Calculated properties

formula, space group, theory, result
Pd₄PtIn, "Cmmm, No. 65", r2SCAN meta-GGA, D(EF) with spin-orbit interaction 0.88 per eV per atom
FrNaIn₂Bi₂, "P3̄m1, No. 164", r2SCAN+rVV10, D(EF) with spin-orbit interaction 0.22 per eV per atom
Ti₄C₂SbP, "P6̄m2, No. 187", r2SCAN meta-GGA, D(EF) with spin-orbit interaction 0.55 per eV per atom
TiVWCr, "F4̄3m, No. 216", r2SCAN meta-GGA, D(EF) with spin-orbit interaction 0.89 per eV per atom; cohesive energy with SOC 5.03 eV atom⁻¹